At the DFT (r2SCAN) level, MoAu<sub>2</sub>B<sub>4</sub> (No. 164) shows an atomic volume of 11.1 Å³/atom.
At the DFT (r2SCAN) level, Ta2GaAl (P4mm) shows an atomic volume of 16.8 Å³/atom.